- Sn4SeS4 in I4/m: revTPSS average DOS within approximately ±0.4 eV of the Fermi level 0.398 states/eV per atom
- Nb$_{2}$MoSi$_{2}$ in No. 127: AM05 average DOS within approximately ±0.4 eV of the Fermi level 0.644 states/eV per atom